Crystal & System & Method & Remark & N-H bond length in the transition state (breaking bond) [Å] & ν‡ (magnitude of the imaginary frequency, fixed slab) [1/cm] & net charge on the adsorbate at the saddle point (Bader partitioning) [e] & Zero-point vibrational energy correction to the forward reaction barrier [eV] \\
\hline
N$_{2}$H$_{4}$(ads) → NH$_{2}$NH(ads) + H(ads) on Ir(211) at a CH$_{2}$CHCH$_{2}$ precoverage of 1.8 nm⁻² & 1.09 nm² surface supercell & rev-vdW-DF2 & - & 1.48 & 1046 & 0.03 & -0.22 \\
the reaction Ta(CH3O)5(NH3)* → Ta(CH3O)5(NH2)* + H* on N-terminated ε-TaN(10-11) & - & rev-vdW-DF2 & the barrier may be too low, as DFT didn't follow the whole path & 1.52 & 309 & -0.58 & -0.13 \\